Calculated properties

Task: estimate the LAK on r²SCAN geometries result for an O atom (bonded to 3 Ga; 3.48 Å from the defect) at an O vacancy holding one H (charge +1; as H on metal; the missing O was bonded to 3 Ga; nearest metals Ga at 1.8 Å, Ga at 2.1 Å, Ga at 2.9 Å, Ga at 3.1 Å and Ga at 3.7 Å) in a-Ga-Zn-O (cation ratio Ga:Zn = 5:1) (remark: such values missed their lab check; a learned potential made the glass; includes a lasting rearrangement of the glass).
Answer: electric quadrupole coupling constant C_Q of the O-17 nucleus 4.93 MHz

Task: estimate the rev-vdW-DF2//r²SCAN+rVV10 result for the etch step F2(g) → F (on a further Si and a further Ge) + F (on a further Si), with the surface's Si-Ge parted (the first reaction of F2 near the Si-Ge dimer bond of (*GeF)(*Si)2SiF) on fluorine-passivated Si$_{0.5}$Ge$_{0.5}$(100)-2×1 surface with a single F bonded to every dimer atom (near the site: one Ge that starts bonded to F at 1.75, Si at 2.40, Si at 2.47 and Ge at 2.44 Å, 1.22 nm² cell) (remark: r2SCAN+rVV10 missed its lab check on barriers; another bond may react more easily; one random arrangement of the alloy).
Answer: activation energy from the adsorbed state 0.01 eV, transition-state energy relative to the separated reactants -0.14 eV, E$_{a}$ (reverse) 5.25 eV and ΔE‡_overall (maximum of E$_{j}$ − E$_{i}$ with state j after state i) 0.01 eV

Task: estimate the DFT-r2SCAN result for a Zn atom (bonded to 5 O at 2.03 to 2.08 Å) (the higher in coupling of 2 such) in amorphous phase of In-Ga-Zn-O with 5:1:6 cation stoichiometry (quenched structure 5, no defects) (remark: such values missed their lab check; a learned potential made the glass).
Answer: ⁶⁷Zn NQCC (C_Q) 23.8 MHz and electric-field-gradient (EFG) asymmetry η 0.22

Q: What does optB88-vdW//rev-vdW-DF2 give for the dissociation of adsorbed SiClF into adsorbed SiCl and F on the Co/Si-terminated CoSi$_{2}$(110) surface (remark: not checked against measurements)?
A: The reaction energy at infinite separation of the adsorbed species is -0.12 eV.

Task: estimate the DFT-r2SCAN result for an O atom (bonded to 4 Zn; 2.93 Å from the defect) at an O vacancy holding two H (charge 0; as two H on metals; the missing O was bonded to 4 Zn; nearest metals Zn at 1.9 Å, Zn at 1.9 Å, Zn at 2.3 Å, Zn at 2.4 Å and Zn at 3.1 Å) in a-In-Zn-O (cation ratio In:Zn = 1:5) (remark: such values missed their lab check; a learned potential made the glass).
Answer: electric quadrupole coupling constant C_Q of the O-17 nucleus 2.04 MHz and electric-field-gradient (EFG) asymmetry η 0.45

Q: What does DFT-r2SCAN give for Cd on In's site next to interstitial H in zinc-blende InP (F-43m) (charge 0, C3v symmetry, further mode above the host's phonon bands: the 2nd highest of 2, largest on a P with 1 Cd and 3 In as neighbours)?
A: The harmonic vibrational frequency is 352 cm^-1.

Task: estimate the HSE06 on r²SCAN+rVV10 geometries result for a Janus monolayer of SnS-type Sn$_{2}$SSe with the SnS half above and the SnSe half below (polar input structure, geometry optimized) (remark: not checked against measurements).
Answer: computed bandgap energy 1.81 eV

Task: estimate the HISS result for interstitial O atom in the vicinity of the a-Al$_{2}$O$_{3}$/a-In$_{3}$GaZn$_{2}$O$_{8}$ interface (3.6 Å into the amorphous Al2O3 from interface 1, bonded to 1 Al + 1 In + 1 O at charge +1, bonded to 3 Al at charge -2) (remark: one site in one model; the same calculation in HSE06 missed its lab check).
Answer: trap energy E$_{T}$ − E$_{V}$ for the 0/-2 transition, with respect to the a-In$_{3}$GaZn$_{2}$O$_{8}$ valence band 2.28 eV

Task: estimate the r²SCAN on HSE06 geometries result for Fe at the Ga position next to Mg at the Ga position in β-Ga$_{2}$O$_{3}$ (charge 0, spin 2, on the Ga site with 6 O at a mean 2.00 Å and the Ga site with 6 O at a mean 2.00 Å, about C1 symmetry, nucleus: O with 2 Ga at 1.83 to 1.84 Å and 1 Fe at 1.97 Å, 1.97 Å from the atom with the most spin).
Answer: ¹⁷O quadrupole coupling constant 5.59 MHz and Voronoi spin population of the atom 0.152 electrons

Task: estimate the r²SCAN+rVV10 result for a freestanding ZrO$_{2}$ membrane with (001) faces and 6 cation layers, derived from the antipolar orthorhombic Pbca polymorph (a × b × c = 10.1 × 5.3 × 5.1 Å for indexing, unterminated, 1 Si_Zr in a 53 Å² surface cell, dopants in the sub-surface cation layer) (remark: not checked against measurements).
Answer: average bond-vector distortion on doping, cation layer 1 counted from the dopant side 0.57 Å, average bond-vector distortion on doping, cation layer 2 counted from the dopant side 0.46 Å, average bond-vector distortion on doping, cation layer 3 counted from the dopant side 0.09 Å, average bond-vector distortion on doping, cation layer 4 counted from the dopant side 0.02 Å, average bond-vector distortion on doping, cation layer 5 counted from the dopant side 0.01 Å and average bond-vector distortion on doping, cation layer 6 counted from the dopant side 0.00 Å

Q: What does DFT-PBEsol give for Y/P co-doped tetragonal Hf$_{0.5}$Zr$_{0.5}$O$_{2}$ (P42/nmc) with 6.25% Y and 6.25% P on the cation sites (fully relaxed Hf$_{14}$Zr$_{14}$Y$_{2}$P$_{2}$O$_{64}$ supercell, one special quasi-random structure) (remark: not checked against measurements; the tetragonal cell is distorted, and is tetragonal only on average)?
A: The min(a$_{pc}$, b$_{pc}$, c$_{pc}$) is 5.071 Å, the length of the middle pseudocubic axis is 5.102 Å and the largest pseudocubic lattice parameter is 5.178 Å.

Q: What does r²SCAN-D4//ωB97X-D3(BJ) give for the reactant complex of the gas-phase abstraction MoH2Cp2 + F → MoHCp2 + HF (doublet spin state) (remark: not checked against measurements)?
A: The H$_{rel}$ (298 K, separated reactants as zero) is -261.9 kJ mol⁻¹.

Q: What does rev-vdW-DF2//r²SCAN+rVV10 give for the ligand transfer F* + AlCl(CH3)2 → CH3* + AlFCl(CH3), which hands CH3 to the added Ga atom (originally bonded to 6 F) on (01$\bar{1}$2) surface of GaF$_{3}$ with one extra GaF$_{3}$ unit (periodic surface cell, 2.01 nm² in area) (remark: not checked against measurements)?
A: The adsorption energy before reaction (negative if bound) is -2.02 eV, the reaction energy ΔE = E(separated products) − E(separated reactants) is -1.57 eV, the ΔE$_{rxn}$ (separated reactants → adsorbed products, before desorption) is -1.73 eV and the desorption energy (E$_{des}$) of the gas-phase product is 0.16 eV.

Q: What does DFT-r2SCAN give for Re at the coincidence interface of Mo(110) with N-terminated wurtzite AlN(000-1) (one solute atom per 0.84 nm², matched at 6:5 surface cells, rotated by 19.5°, AlN strained by 1.4% and -0.6%) (remark: this method missed its lab check; an idealized interface, with no sites tried inside the AlN)?
A: The ΔW$_{sep}$ per solute atom (Rice-Wang), solute on the Mo fracture surface, negative for embrittlement is 0.06 eV and the solute-induced change in work of separation, with the solute on the Mo side after fracture is 0.01 J m-2.

Q: What does optB88-vdW//rev-vdW-DF2 give for the reaction MoO2Cl2* → MoOCl2* + O* on Si-terminated Mo3Si(110) precovered with 7.4 CH3 per nm² (1.35 nm² cell) (remark: the same calculation in rev-vdW-DF2 missed its lab check on clean surfaces' barriers; the surface itself rearranges; the layer rearranges into a higher form than its reference, and a lower one may exist; the layer has a lower arrangement that the search missed; the barrier may be far too high, as the path may not begin at the reactant's lowest pose; the barrier may be far too high, as the top wasn't joined to the reactant; no saddle, as the path falls straight to the products)?
A: The peak energy of the proposed reaction pathway with respect to the adsorbed reactant is 0.81 eV.

Task: estimate the rev-vdW-DF2 result for an ordered monolayer of the thiol C4H10S (R-SH → RS* + H*, R = butyl, H* on a surface anion) on bare (10$\bar{1}$0) surface of GaN (packing density 2.43 molecules/nm², 2 per supercell) (remark: this kind of calculation missed its lab check).
Answer: height of the monolayer's topmost atom above that of the uncoated surface, excluding hydrogen atoms 3.7 Å